Q: What does DFT (r2SCAN) give for MgS₃Zn₂ (space group I4̄m2) (+1.5% shear strain between [001] and [110])?
A: The ⟨d_NN⟩ is 2.355 Å, the smallest first-neighbour distance of sulfur is 2.340 Å and the d_max from S to its first coordination shell is 2.430 Å.

Task: estimate the hybrid DFT (HSE06) result for ordered Ga₀.₆Al₀.₄P₀.₂As₀.₈ (space group R3m) (remark: without LO-TO splitting).
Answer: highest-frequency Γ mode without LO–TO splitting 389 1/cm

Task: estimate the DFT (LDA) result for Au₃PtRu₂V₂ (space group Fmmm) (remark: doubtful: it includes the strain energy of another functional's geometry).
Answer: formation enthalpy 0.04 eV atom⁻¹

Q: What does DFT (r2SCAN) give for AlCuY (space group C2/m)?
A: The cell volume per atom is 19.3 Å^3/atom.